First-principles data

compound & symmetry & case & method & defect formation enthalpy ΔHf [eV] \\
\hline
tetragonal Rb5NaO2Te & #123 & neutral missing Rb atom (V_Rb) (14-fold site), 36-atom supercell, elemental reference states & r²SCAN & 2.17 \\